Calculated properties

Calculations on interstitial Li at the Frank partial of interstitial type in Si (Fd-3m) (Burgers vector 1/3⟨111⟩, line along ⟨110⟩, fault plane (111), core structure: 5/7 ring, with every atom fourfold, one defect per 15.4 Å of line) with r2SCAN yield a distance from Li to its nearest atom (in the bulk, charge +1) of 2.44 Å and a Löwdin charge of Li (in the bulk, charge +1) of 0.75 e.